## TaYBa2O6 (C2/m, No. 12)
SCAN results
remark: doubtful
hole mass (harmonic mean over directions): 3.754 m_e

## Li2RbSeCl (I4mm, No. 107)
SCAN+rVV10 results
remark: doubtful: the cell isn't fully relaxed
hole mass (harmonic mean over directions): 1.638 m_e

## Cu2CaSe2 (P-3m1, No. 164)
PBEsol results
hole mass (harmonic mean over directions): 0.226 m_e
elastic constant C11: 125.7 GPa
elastic constant C12: 51.46 GPa
elastic constant C13: 45.48 GPa
elastic constant C33: 122.4 GPa

## InAl3AsSb3 (P3m1)
TASK results
hole mass (harmonic mean over directions): 0.237 m_e

## Ga2Li2Se3S (C2, No. 5)
TASK results
hole mass (harmonic mean over directions): 0.618 m_e

## Bi2Be2LiK (P-3m1, No. 164)
r2SCAN results
hole mass (harmonic mean over directions): 0.172 m_e

## Li2CsSb (Pmmn, No. 59)
r2SCAN results
remark: doubtful
hole mass (harmonic mean over directions): 0.404 m_e

## AuLi2I (Fm-3m, No. 225)
SCAN+rVV10 results
hole mass (harmonic mean over directions): 0.137 m_e

## Au3PS4 (Pmn21, No. 31)
PBEsol results
remark: doubtful: it relaxed to a cell whose proportions differ from the given one's by over 8%
hole mass (harmonic mean over directions): 1.135 m_e

## ScKGeBr3Cl3 (P1, No. 1)
PBEsol results
remark: doubtful
hole mass (harmonic mean over directions): 2.631 m_e

## Zn3CdCaSe5 (Imm2, No. 44)
r2SCAN results
hole mass (harmonic mean over directions): 0.786 m_e

## SnZnMgO4 (Imma, No. 74)
PBEsol results
remark: doubtful
hole mass (harmonic mean over directions): 1.593 m_e

## GaSnCsF6 (P1, No. 1)
SG4 results
remark: doubtful
hole mass (harmonic mean over directions): 2.543 m_e

## Cs4OI2 (I4/mmm, No. 139)
r2SCAN results
remark: doubtful
hole mass (harmonic mean over directions): 1.107 m_e

## WBa3O6 (C2/m, No. 12)
AM05 results
hole mass (harmonic mean over directions): 1.893 m_e

## AlPS4 (I-4, No. 82)
OFR2 results
remark: doubtful
hole mass (harmonic mean over directions): 0.967 m_e

## CdAg2SiSe4 (Pmn21, No. 31)
PBEsol results
hole mass (harmonic mean over directions): 0.302 m_e
shear modulus (Hill average): 15.24 GPa
Young's modulus (Hill average): 41.83 GPa
highest zone-centre vibration of the computed cell: 414.9 cm⁻¹
Poisson's ratio (Hill average): 0.373
longitudinal speed of sound in a polycrystal: 3.659 km/s

## Zr2Lu2Se7 (Fd-3m, No. 227)
r2SCAN results
remark: doubtful
hole mass (harmonic mean over directions): 0.394 m_e

## RuZrLiAs (F-43m, No. 216)
SCAN+rVV10 results
hole mass (harmonic mean over directions): 0.607 m_e

## CdKPO4 (I-4, No. 82)
optB88-vdW results
remark: doubtful
hole mass (harmonic mean over directions): 5.464 m_e

## RbNaI2O6 (Pm)
r2SCAN results
hole mass (harmonic mean over directions): 0.613 m_e

## WMo2SSe5 (Cm)
rev-vdW-DF2 results
hole mass (harmonic mean over directions): 0.919 m_e

## Hg3Sb2Cl2 (P-1, No. 2)
r²SCAN+D3(BJ) results
remark: doubtful: the gap is so narrow that the bands may be inverted
hole mass (harmonic mean over directions): 0.175 m_e

## AgCuNi2C8N8 (Amm2, No. 38)
r²SCAN+D3(BJ) results
remark: doubtful
hole mass (harmonic mean over directions): 3.361 m_e